Calculated properties

According to scalar-relativistic MP2, the isolated neutral S–Os diatomic system (lowest electronic state found, head-on collision, vs. center-of-mass energy) (remark: not checked against measurements; lacks spin-orbit coupling, which matters here) has a turning-point distance for a collision energy of 1 eV of 1.583 angstrom, a turning-point distance for a collision energy of 3 eV of 1.538 angstrom, a turning-point distance for a collision energy of 30 eV of 1.269 angstrom and a turning-point distance for a collision energy of 100 eV of 1.042 angstrom.
According to scalar-relativistic r2SCAN, the isolated neutral Y–Zr diatomic system (lowest electronic state found, head-on collision, vs. center-of-mass energy) (remark: not checked against measurements; r2SCAN's free Zr atom has a configuration that isn't the lowest in CCSD(T)) has a turning-point distance for a collision energy of 1 eV of 1.943 angstrom, a turning-point distance for a collision energy of 3 eV of 1.841 angstrom, a turning-point distance for a collision energy of 10 eV of 1.659 angstrom, a turning-point distance for a collision energy of 30 eV of 1.438 angstrom and a turning-point distance for a collision energy of 100 eV of 1.162 angstrom.